IrPt3 in Cmmm, orthorhombic by DFT (r2SCAN) → density of states within about 0.2 eV of the Fermi energy 1.497 states/eV per atom, mean Fermi velocity ⟨vF⟩ 3.541 10⁵ m/s, isotropically averaged Drude plasma energy 7.348 eV, mean ρ0 × λ over crystal directions 4.758 10⁻¹⁶ Ω m²
TiCd2Sn in P4/mmm, on the lattice of TiAu2Sn by hybrid DFT (HSE06) → density of states within about 0.2 eV of the Fermi energy 0.271 states/eV per atom, mean Fermi velocity ⟨vF⟩ 6.963 10⁵ m/s
Ti4MoIr3 in P4/mmm, tetragonal by DFT (PBEsol) → density of states within about 0.2 eV of the Fermi energy 0.866 states/eV per atom
MgWRh2 in P4/mmm, tetragonal by hybrid DFT (HSE06) → density of states within about 0.2 eV of the Fermi energy 0.462 states/eV per atom, mean Fermi velocity ⟨vF⟩ 6.788 10⁵ m/s, modulus of rigidity (Hill average) 104.6 GPa, Hill-averaged Young's modulus 264.1 GPa, stiffness matrix element C11 377.1 GPa, stiffness matrix element C12 93.33 GPa
Ga2SbN2As in P3m1, trigonal, on the lattice of Ga2AlN2As by DFT (r2SCAN) → density of states within about 0.2 eV of the Fermi energy 0.333 states/eV per atom, c-axis Drude plasma frequency 2.762 eV, mean ρ0 × λ over crystal directions 18.83 10⁻¹⁶ Ω m², bulk resistivity × MFP, basal plane 16.12 10⁻¹⁶ Ω m²
WPd2Ag in P4/mmm, tetragonal, +1.5% biaxial strain in the (001) plane by DFT (PBEsol) → density of states within about 0.2 eV of the Fermi energy 0.446 states/eV per atom, mean Fermi velocity ⟨vF⟩ 5.647 10⁵ m/s, E_strain 6.469 meV/atom, half-trace of the in-plane stress tensor (compression negative) 4.428 GPa
V5Ni in Cmmm, orthorhombic, at 1.5 GPa by HISS → density of states within about 0.2 eV of the Fermi energy 0.744 states/eV per atom
W2Ag2CuAl3 in P4mm, tetragonal by DFT (PBEsol) → density of states within about 0.2 eV of the Fermi energy 0.553 states/eV per atom, modulus of rigidity (Hill average) 58.96 GPa, Hill-averaged Young's modulus 158.0 GPa, stiffness matrix element C11 212.9 GPa, stiffness matrix element C12 180.0 GPa, stiffness matrix element C13 115.3 GPa
YZn2Ga2 in I4/mmm, at 1.5 GPa by hybrid DFT (HSE06) → density of states within about 0.2 eV of the Fermi energy 0.165 states/eV per atom
Sr4ZnAu in P4/mmm, tetragonal by DFT (r2SCAN) → density of states within about 0.2 eV of the Fermi energy 1.367 states/eV per atom, isotropically averaged Drude plasma energy 2.970 eV, in-plane Drude plasma frequency 2.870 eV, c-axis Drude plasma frequency 3.161 eV, mean ρ0 × λ over crystal directions 17.34 10⁻¹⁶ Ω m², bulk resistivity × MFP, basal plane 18.36 10⁻¹⁶ Ω m²
RuAl5 in P-3m1, trigonal by hybrid DFT (HSE06) → density of states within about 0.2 eV of the Fermi energy 0.334 states/eV per atom
Ga2Al2N3P in P3m1, trigonal, -0.8% biaxial strain in the (0001) plane by DFT (PBEsol) → density of states within about 0.2 eV of the Fermi energy 0.071 states/eV per atom, E_strain 1.543 meV/atom, half-trace of the in-plane stress tensor (compression negative) -2.459 GPa
MoPAs in Cmc21, orthorhombic by HISS → density of states within about 0.2 eV of the Fermi energy 0.098 states/eV per atom
ordered CoGa0.5Al0.5 in P4/mmm, tetragonal by WC → density of states within about 0.2 eV of the Fermi energy 0.587 states/eV per atom, mean Fermi velocity ⟨vF⟩ 2.471 10⁵ m/s
CoCN2 in P63/mmc, hexagonal, -2% biaxial strain in the (0001) plane by rMS-RPBEl → density of states within about 0.2 eV of the Fermi energy 0.339 states/eV per atom, E_strain 5.617 meV/atom, half-trace of the in-plane stress tensor (compression negative) -4.580 GPa
Ti5MoCo4 in P4/mmm, tetragonal, +1.5% biaxial strain in the (110) plane, other dimensions held by DFT (PBEsol) → density of states within about 0.2 eV of the Fermi energy 1.053 states/eV per atom, E_strain 7.692 meV/atom, half-trace of the in-plane stress tensor (compression negative) 5.897 GPa
TiRu2In in Fm-3m, cubic by DFT (LDA) → density of states within about 0.2 eV of the Fermi energy 1.039 states/eV per atom, mean Fermi velocity ⟨vF⟩ 2.747 10⁵ m/s, modulus of rigidity (Hill average) 76.78 GPa, Hill-averaged Young's modulus 207.3 GPa, stiffness matrix element C11 306.1 GPa, stiffness matrix element C12 192.2 GPa
CrB3 in R-3m, rhombohedral, on the lattice of WB3 by hybrid DFT (HSE06) (remark: doubtful: the average over energy may be far from the value at the Fermi level itself, and can even change the other way) → density of states within about 0.2 eV of the Fermi energy 0.153 states/eV per atom
CaLu2Ru in P4/mmm, tetragonal, on the lattice of CaY2Ru by DFT (LDA) → density of states within about 0.2 eV of the Fermi energy 0.725 states/eV per atom
IrPtGeSi in Pmn21, orthorhombic by DFT (PBEsol) → density of states within about 0.2 eV of the Fermi energy 0.142 states/eV per atom, modulus of rigidity (Hill average) 92.54 GPa, Hill-averaged Young's modulus 241.3 GPa, ν (Hill average) 0.304, longitudinal sound velocity vl (polycrystalline) 4.940 km/s, transverse sound velocity vt of the polycrystalline aggregate 2.623 km/s
ScGeSbSe4 in R3m, rhombohedral by DFT (LDA) → density of states within about 0.2 eV of the Fermi energy 0.089 states/eV per atom
BaPt2BAs in I4mm, tetragonal by DFT (PBEsol) → density of states within about 0.2 eV of the Fermi energy 0.619 states/eV per atom, isotropically averaged Drude plasma energy 2.064 eV, in-plane Drude plasma frequency 2.351 eV, c-axis Drude plasma frequency 1.312 eV, mean ρ0 × λ over crystal directions 24.06 10⁻¹⁶ Ω m², bulk resistivity × MFP, basal plane 18.38 10⁻¹⁶ Ω m²
TaNbSi3C5 in P3m1, trigonal, at 4.5 GPa by DFT (PBEsol) (remark: doubtful: the average over energy may be far from the value at the Fermi level itself, and can even change the other way) → density of states within about 0.2 eV of the Fermi energy 0.355 states/eV per atom
rutile-type IrO2, +3% uniaxial strain along [001] by hybrid DFT (HSE06) → density of states within about 0.2 eV of the Fermi energy 0.395 states/eV per atom
HfFe4Au in F-43m, cubic by DFT (r2SCAN) → density of states within about 0.2 eV of the Fermi energy 0.450 states/eV per atom, spin polarization near the Fermi level -16.57 %, largest local spin magnetic moment μ_spin 2.631 Bohr magnetons
Co2HfSi2 in I4/mmm, tetragonal, at 6 GPa by DFT (LDA) → density of states within about 0.2 eV of the Fermi energy 0.454 states/eV per atom
CaLa2Ga3 in P4/mmm, +2.4% uniaxial strain along [001] by WC → density of states within about 0.2 eV of the Fermi energy 0.825 states/eV per atom
InNbCu4 in F-43m, cubic by DFT (PBEsol) → density of states within about 0.2 eV of the Fermi energy 0.726 states/eV per atom, spin polarization near the Fermi level 48.97 %, modulus of rigidity (Hill average) 48.17 GPa, Hill-averaged Young's modulus 131.0 GPa, stiffness matrix element C11 197.2 GPa, stiffness matrix element C12 134.7 GPa
RhPdZnGe in P4mm, tetragonal by r²SCAN+D3(BJ)-ATM → density of states within about 0.2 eV of the Fermi energy 0.480 states/eV per atom, mean Fermi velocity ⟨vF⟩ 4.119 10⁵ m/s, isotropically averaged Drude plasma energy 4.632 eV, in-plane Drude plasma frequency 5.083 eV, c-axis Drude plasma frequency 3.562 eV, mean ρ0 × λ over crystal directions 12.51 10⁻¹⁶ Ω m²
TiAuB in Cmcm, orthorhombic, on the lattice of TiCuB by DFT (r2SCAN) → density of states within about 0.2 eV of the Fermi energy 0.287 states/eV per atom
Ir2CuZn4 in Cmmm, on the lattice of Ir2AuZn4 by hybrid DFT (HSE06) → density of states within about 0.2 eV of the Fermi energy 0.246 states/eV per atom
TaTiCN in P-6m2, hexagonal, on the lattice of TaWCN by DFT (r2SCAN) → density of states within about 0.2 eV of the Fermi energy 0.688 states/eV per atom